Calculated properties

- H-terminated Ge(110) (one H per top Ge atom) with 2.2 H per nm² replaced by Br, reaction H(surface) + HBr(g) → Br(surface) + H2(g), surface area of 1.36 nm² per cell: RPBE//r²SCAN+rVV10 (remark: r2SCAN+rVV10 missed its lab check on metals) average ΔE of reaction over the coverage range from zero to the present coverage -0.61 eV, average ΔE of reaction over the coverage range from 0.7 per nm² to the present coverage -0.60 eV